Computed values

With PBEsol on r2SCAN geometries, we obtain for interstitial Ta diffusion in MoC in P-6m2 (remark: not checked against measurements) a relative energy of the true interstitial configuration, referenced to the most stable configuration with the atom on a host site of 1.15 eV. With RPBE on r2SCAN geometries, we obtain for interstitial Ge diffusion in NbB2 in P6/mmm (remark: not checked against measurements) a relative energy of the true interstitial configuration, referenced to the most stable configuration with the atom on a host site of 3.16 eV.